DFT results

[DFT (PBE)] GeSi2 [C2/c, #15] (remark: doubtful): CBM effective mass = 0.30 m_0
[DFT (PBEsol)] VTaO5 [Pnma, #62], -3.6% biaxial strain in the (001) plane, other dimensions held: CBM effective mass = 0.66 m_0
[RPBE] VLuS4 [I41/amd, #141], -3% uniaxial strain along [110]: CBM effective mass = 0.55 m_0
[AM05] In3GaCdZnO8 [R3m, #160]: CBM effective mass = 0.18 m_0
[DFT (PBE)] Al2AsSb [P3m1, #156], +2% uniaxial strain along [0001] (remark: doubtful: the gap is so narrow that the bands may be inverted): CBM effective mass = 0.08 m_0
[DFT (PBEsol)] Ta2O5 [Pmmn, #59], -3% uniaxial strain along [001]: CBM effective mass = 0.39 m_0
[DFT (r2SCAN)] Hf3Na2Cl8 [R3m, #160], +1.5% biaxial strain in the (11-20) plane (remark: doubtful): CBM effective mass = 1.24 m_0
[DFT (LDA)] InSbSe2Te [R3m] (remark: doubtful: the gap is so narrow that the bands may be inverted): CBM effective mass = 0.19 m_0
[DFT (PBE)] ZrHf3O8 [P1, #1]: CBM effective mass = 1.95 m_0
[GLLB-SC] CdInGaSe4 [I-4], -4.5% biaxial strain in the (110) plane: CBM effective mass = 0.14 m_0
[DFT (r2SCAN)] NbTaO5 [P2/m, #10], +1.2% biaxial strain in the (001) plane (remark: doubtful): CBM effective mass = 1.48 m_0
[DFT (PBE)] TiHfY2O7 [Cm, #8], -0.5% biaxial strain in the (100) plane (remark: doubtful: the k-points may have missed a band edge, or a crossing of bands): CBM effective mass = 4.05 m_0